Calculated properties

Compound; Case; Theory; Remark; Result
pristine Mo(110); "W atom (in F5W; bonded to 5 F, and to 2 Mo of the surface) of the adsorbed product of the step WF6 → WF5* + F*, coverage 0.89 × 10¹⁴ cm⁻²"; r2SCAN+rVV10; the product may have lower forms; "smallest bonded W–F distance 1.91 Å; W-F bond length (max) 1.98 Å; length of the shortest bond from tungsten to surface molybdenum 2.64 Å; longest W–Mo bond length to the surface 2.65 Å; vertical distance above the highest heavy atom of the adsorbate-free surface 2.1 Å"
amorphous InGaZnO4 with a surface OH density of 6.9 nm⁻²; "W atom (in F4HOW; bonded to 4 F and O, and to 2 O of the surface) of the adsorbed product of the step O-WF5* + H2O → O-WF4(OH)* + HF (earlier: WF6 binds at O-H and loses F as HF), coverage 0.86 × 10¹⁴ cm⁻²"; r2SCAN+rVV10; "one small patch, and a learned potential made the glass; the surface is metastable, as it has a lower form; the product may have lower forms"; "smallest bonded W–F distance 1.89 Å; W-F bond length (max) 1.93 Å; interatomic distance between bonded W and O atoms 2.10 Å; length of the shortest bond from tungsten to surface oxygen 1.80 Å; longest W–O bond length to the surface 2.04 Å; vertical distance above the highest heavy atom of the adsorbate-free surface 0.0 Å"
bare Ru(0001); "W atom (in F5W; bonded to 5 F, and to Ru of the surface) of the adsorbed product of the step WF6 → WF5* + F*, coverage 0.99 per nm²"; r2SCAN+rVV10; the product may have lower forms; "smallest bonded W–F distance 1.85 Å; W-F bond length (max) 2.04 Å; interatomic distance of the W-Ru bond (adsorbate to substrate) 2.30 Å; vertical distance above the highest heavy atom of the adsorbate-free surface 2.2 Å"
amorphous SiO2 with 4.1 OH per nm²; "W atom (in F3W; bonded to 3 F, and to 3 O of the surface) of the adsorbed product of the step O-H* + (O)2WF4* → (O)3WF3* + HF (earlier: WF6 binds at O-H and loses F as HF, then the grafted group loses F as HF to another O-H), coverage 0.69 per nm²"; r2SCAN+rVV10; "one small patch, and a learned potential made the glass; the surface is metastable, as it has a lower form; the product may have lower forms"; "smallest bonded W–F distance 1.84 Å; W-F bond length (max) 1.88 Å; length of the shortest bond from tungsten to surface oxygen 1.88 Å; longest W–O bond length to the surface 1.91 Å; vertical distance above the highest heavy atom of the adsorbate-free surface -0.3 Å"